[PBEsol] OH-terminated α-cristobalite SiO2(101) with 4.9 single Si-OH groups per nm², band of the O-H stretch of weakly hydrogen-bonded OH bonded to Si (one mode per cell) at the reacting site before the step O-H* + SiH3(NiPr2) → O-SiH3* + HNiPr2, simulation cell of 1.6 nm²: average length of the stretching bonds = 0.985 Å
[rev-vdW-DF2] otherwise hydrogen-covered silicon (110) face, band of the As-H stretch of AsH2 bonded to Si (one mode per cell) at the reacting site after the step AsH3(g) → AsH2* + H* (at two bonded surface atoms (bare Si and bare Si)), simulation cell of 1.3 nm² (remark: the product may have lower forms): average length of the stretching bonds = 1.530 Å